DFT results

## Fe$_2$Cu$_2$InAl (P$\bar{6}$m2)
PBE results
DOS at E$_F$: 0.994 states/eV per atom
near-E$_F$ spin polarization: -64.57 %
maximum local spin moment: 2.403 μB

## CuZnSn$_2$O$_6$ (R3)
PBEsol results
DOS at E$_F$: 0.473 states/eV per atom
near-E$_F$ spin polarization: -100 %
maximum local spin moment: 0.601 μB

## HfIr$_2$ (Fd$\bar{3}$m)
r2SCAN results
DOS at E$_F$: 0.865 states/eV per atom

## W2Mo3N5 (P-6m2), +2.4% uniaxial strain along [0001], other dimensions held
r²SCAN+rVV10 results
remark: doubtful
DOS at E$_F$: 0.622 states/eV per atom

## RuPd$_3$ (P$\bar{6}$m2), at 2 GPa
optB88-vdW results
DOS at E$_F$: 1.504 states/eV per atom

## TaNbS$_8$ (P422)
PBEsol results
DOS at E$_F$: 0.211 states/eV per atom
G$_H$: 55.53 GPa
VRH-averaged elastic modulus E: 133.3 GPa
elastic constant C$_{11}$: 173.7 GPa
elastic constant C$_{12}$: 34.63 GPa
elastic constant C$_{13}$: 18.70 GPa

## TiCl$_3$ (P$\bar{3}$1m), on the lattice of ZrCl3
PBE+D3(BJ) results
DOS at E$_F$: 0.654 states/eV per atom
near-E$_F$ spin polarization: 100 %
maximum local spin moment: 0.846 μB

## WTiCN (P-3m1), +1.5% biaxial strain in the (0001) plane, other dimensions held
WC results
DOS at E$_F$: 0.690 states/eV per atom

## GaAlC (F$\bar{4}$3m)
PBE+D3 results
DOS at E$_F$: 0.299 states/eV per atom
average Fermi velocity: 9.810 10⁵ m/s

## WMn (Pm$\bar{3}$m)
PBEsol results
remark: doubtful
DOS at E$_F$: 1.497 states/eV per atom
average Fermi velocity: 3.053 10⁵ m/s

## Ta$_3$NbC$_4$ (Pm$\bar{3}$m), +1.6% biaxial strain in the (001) plane
PBE+SOC results
DOS at E$_F$: 0.355 states/eV per atom

## PtNiGeSi (Pmn21), +2.25% shear strain between [100] and [010]
PBEsol results
DOS at E$_F$: 0.313 states/eV per atom
E$_{strain}$: 1.906 meV/atom
stress in shear: 1.919 GPa

## Sn$_4$CuAu$_3$ (P$\bar{3}$m1), +2% biaxial strain in the (0001) plane
PBE results
DOS at E$_F$: 0.358 states/eV per atom
E$_{strain}$: 6.920 meV/atom
mean in-plane stress (negative in compression): 2.532 GPa

## AlW$_3$ (Fm$\bar{3}$m)
RPBE results
DOS at E$_F$: 0.870 states/eV per atom

## Pd$_4$FePt$_3$ (I4/mmm)
PBE results
remark: doubtful
DOS at E$_F$: 1.297 states/eV per atom
near-E$_F$ spin polarization: -21.65 %

## γ′-Fe$_4$C, +3% biaxial strain in the (001) plane
LDA results
DOS at E$_F$: 1.173 states/eV per atom
near-E$_F$ spin polarization: -70.72 %
maximum local spin moment: 3.046 μB

## Bi2Te3-type In$_2$Te$_3$, on the lattice of Sb2Te3
revPBE results
DOS at E$_F$: 0.277 states/eV per atom

## CrReO$_6$ (P4/mmm), at 5 GPa
PBEsol results
DOS at E$_F$: 0.293 states/eV per atom

## LiAuSe$_2$ (C2/c)
r2SCAN results
DOS at E$_F$: 0.058 states/eV per atom

## monoclinic NbTe2 (C2/m)
optB88-vdW results
DOS at E$_F$: 0.413 states/eV per atom

## K$_2$WCl$_6$ (Fm$\bar{3}$m)
PBEsol results
DOS at E$_F$: 1.244 states/eV per atom

## SiGe (P6$_3$/mmc), at 4 GPa
r2SCAN results
DOS at E$_F$: 0.326 states/eV per atom
ΔH relative to the zinc blende (B3) phase: 367.2 meV/atom

## Fe3NiN (Pm-3m), +0.75% uniaxial strain along [110]
BLYP results
DOS at E$_F$: 0.910 states/eV per atom
near-E$_F$ spin polarization: -57.79 %
maximum local spin moment: 2.304 μB

## InBi (P4/nmm)
LDA results
remark: doubtful
DOS at E$_F$: 0.197 states/eV per atom
average Fermi velocity: 7.627 10⁵ m/s

## TaSiC$_2$ (P6$_3$mc), at 12 GPa
r2SCAN results
DOS at E$_F$: 0.325 states/eV per atom

## TaGeSi (I4mm), on the lattice of WGeSi
vdW-DF-cx results
DOS at E$_F$: 0.267 states/eV per atom
average Fermi velocity: 8.207 10⁵ m/s

## PdNiSi$_2$ (Pmn2$_1$), +2% biaxial strain in the (010) plane
LDA results
DOS at E$_F$: 0.297 states/eV per atom
E$_{strain}$: 9.255 meV/atom
mean in-plane stress (negative in compression): 5.439 GPa

## TaIrAl$_2$ (I$\bar{4}$m2), +1.2% uniaxial strain along [110]
PBE results
DOS at E$_F$: 0.562 states/eV per atom
average Fermi velocity: 3.407 10⁵ m/s

## L11 NiCu, at 2 GPa
rev-vdW-DF2 results
DOS at E$_F$: 0.752 states/eV per atom
average Fermi velocity: 3.987 10⁵ m/s

## SnGe (P6$_3$mc), at 1.5 GPa
r2SCAN results
DOS at E$_F$: 0.008 states/eV per atom

## Ni$_2$GeSi (P2$_1$/m), at 8 GPa
r2SCAN results
DOS at E$_F$: 0.234 states/eV per atom

## RuRh (P2/m), +2.25% biaxial strain in the (010) plane
PBE results
DOS at E$_F$: 1.188 states/eV per atom
E$_{strain}$: 23.96 meV/atom
mean in-plane stress (negative in compression): 11.79 GPa